Computed values

The reaction Ru(EtCp)2 → C14H17Ru* + H* (by C-H scission; Ru(EtCp)2 = bis(ethylcyclopentadienyl)ruthenium) at a full inhibitor layer of butylphosphonic acid (bound by BuPO3H2 → PC4H10O3* + ½ H2; 5.4 per nm²), less one molecule per cell, on W(110) (clean surface) (1.48 nm² surface unit cell) was studied in optB88-vdW//r2SCAN+rVV10 (remark: not checked against measurements; an unconfirmed saddle; the reference layer relaxed to a lower form), where its transition-state energy (relative to the separated reactants) equals 1.40 eV, its activation barrier (from the adsorbed state) equals 2.16 eV and its shift of the transition-state energy by the inhibitor (inhibited less uninhibited surface, each at its best site) equals 4.52 eV.
Within optB88-vdW//r2SCAN+rVV10, the reaction Ru(tmm)(CO)3 → Ru(tmm)(CO)2* + CO (Ru(tmm)(CO)3 = tricarbonyl(trimethylenemethane)ruthenium) at a full inhibitor layer of butylphosphonic acid (bound by BuPO3H2 + OH* → PC4H10O3* + H2O; 4.5 per nm²), less one molecule per cell, on m-ZrO2(-111) hydroxylated with 4.5 bridging OH nm⁻² (1.33 nm² surface unit cell) (remark: not checked against measurements; a surface atom is drawn up, over an unknown barrier; from a constrained structure, not a true saddle; the reference layer relaxed to a lower form) is found to have a transition-state energy (relative to the separated reactants) of 5.48 eV, an activation barrier (from the adsorbed state) of 6.25 eV and a shift of the transition-state energy by the inhibitor (inhibited less uninhibited surface, each at its best site) of 4.84 eV.
The reaction O-[C3H9Si]* + MoO2Cl2 → O-MoOCl2(O[C3H9Si])* at a full inhibitor layer of (dimethylamino)trimethylsilane (bound by SiMe3(NMe2) + H* → SiC3H9* + C2H7N; 3.4 per nm²), less one molecule per cell, on Si(100)-(2×1), with one OH and one H on each dimer, and every OH on the same side of the row (1.18 nm² cell) was studied in HSE06-D3(BJ)//r2SCAN+rVV10 (remark: not checked against measurements), where its transition-state energy (relative to the separated reactants) equals 0.81 eV, its activation barrier (from the adsorbed state) equals 1.74 eV and its reaction energy (from the separated reactants to the adsorbed products) equals -0.62 eV.
The reaction HfCl4 → HfCl3* + Cl* at a full inhibitor layer of butanethiol (bound by BuSH → C4H9S* + H*; 4.4 per nm²), less one molecule per cell, on bare NiSi(010), in the setting Pnma, whose b is the shortest axis (1.13 nm² cell) was studied in r2SCAN+rVV10 (remark: not checked against measurements; a higher saddle may lie on the way; other bonds change too; the reference layer relaxed to a lower form; the slab has a lower form), where its transition-state energy (relative to the separated reactants) equals -0.47 eV, its activation barrier (from the adsorbed state) equals 0.92 eV and its shift of the transition-state energy by the inhibitor (inhibited less uninhibited surface, each at its best site) equals 1.27 eV.
Within ωB97M-V//r2SCAN+rVV10, the reaction N-H* + Ru(tmm)(CO)3 → N-Ru(CO)3(tmm·H)* (Ru(tmm)(CO)3 = tricarbonyl(trimethylenemethane)ruthenium) at a full inhibitor layer of butanoic acid (bound by nPrCOOH + NH2* → C4H7O2* + NH3; 4.3 per nm²) on a-Si3N4 surface bearing 4.3 NH2 groups and 4.3 NH groups per nm² (1.16 nm² surface unit cell) (remark: not checked against measurements; from a constrained structure, not a true saddle; its edge-sharing tetrahedra may be unusually reactive; one patch of a glass that a learned potential made; the slab has a lower form; the true top may be higher) is found to have a transition-state energy (relative to the separated reactants) of 1.88 eV, an activation barrier (from the adsorbed state) of 2.50 eV and a shift of the transition-state energy by the inhibitor (inhibited less uninhibited surface, each at its best site) of 1.33 eV.
Within r2SCAN+rVV10, the reaction La-O + H2O → La-OH + H-O of one molecule with one La-O bond in La2Si2O7 in non-crystalline form (one site picked for a low TS, d(La–O) = 2.75 Å, CN(attacked La) = 8 O, CN(leaving O) = 1 Si + 2 La, angles to the bond at O = 92°, 98°) (remark: barely checked against measurements; a learned potential made the glass; other bonds change too; probably about 0.2 eV too low, to judge by coupled cluster on molecules; the search is unsure in glasses with a metal; the attacked bond doesn't fully break; the product is barely a minimum) is found to have a transition-state energy (relative to the free gas and the empty glass) of -0.79 eV and an activation barrier (from the molecule's lowest state beside the bond) of 0.14 eV.
Within HSE06-D3(BJ)//r2SCAN+rVV10, the reaction O-H* + HfCp(NMe2)3 → O-Hf(C5H5)(NMe2)2* + HNMe2 (HfCp(NMe2)3 = (cyclopentadienyl)tris(dimethylamido)hafnium) at a full inhibitor layer of trimethoxy(propyl)silane (bound by Si(nPr)(OMe)3 + H* → SiC5H13O2* + CH4O; 2.5 per nm²), less one molecule per cell, on amorphous HfO2 with 6.7 OH per nm² (1.19 nm² cell) (remark: not checked against measurements; one patch of a glass that a learned potential made) is found to have a transition-state energy (relative to the separated reactants) of 0.49 eV, an activation barrier (from the adsorbed state) of 1.62 eV, a shift of the transition-state energy by the inhibitor (inhibited less uninhibited surface, each at its best site) of 2.23 eV, a reaction energy (from the separated reactants to the adsorbed products) of -0.26 eV and a reaction energy (from the separated reactants to the separated products) of -0.41 eV.
Within r2SCAN on r2SCAN+rVV10 geometries, the reaction Si-C + HF → Si-F + H-C of one molecule with one Si-C bond in amorphous SiOCN with 11% H (modelled as Si40O40N18C10H14) (mean over 3 typical bonds) (remark: barely checked against measurements; the glass is a bond-switching model; probably about 0.2 eV too low, to judge by coupled cluster on molecules) is found to have a transition-state energy (relative to the free gas and the empty glass) of 1.61 eV and an activation barrier (from the molecule's lowest state beside the bond) of 1.49 eV.